crystal; space group; method; result
SrMgCo2F8; P2/m; r²SCAN+U; "Vzz(Sr) 8.33 ×10²¹ V/m²; quadrupole asymmetry parameter for strontium 0.37; abs(CQ) for Sr 61.4 MHz; position of the highest-frequency peak in the strontium NQR spectrum 10.1 MHz; Vzz(Mg) 1.10 ×10²¹ V/m²; quadrupole asymmetry parameter for magnesium 0.32"
La3Ni2Zn2; C2/m; r²SCAN; "interband ε2 at 0.5 eV 72; interband ε2 at 0.75 eV 50; interband ε2 at 1 eV 40; interband ε2 at 1.25 eV 33; interband ε2 at 1.5 eV 24; interband ε2 at 2 eV 17"